Compound; Symmetry; Case; Method; Remark; Top optical phonon [cm⁻¹]
A15 V3Sb; -; -; HSE; without LO-TO splitting; 287
ScAsS2; P1; -; GGA-PBEsol; without LO-TO splitting; 366
Mg2BN2Cl; C2/c, #15; fixed Mg2BN2Br cell; GGA-PBEsol; without LO-TO splitting; 1705
PbSrSSe; R3m, #160; -; GGA-PBEsol; without LO-TO splitting; 203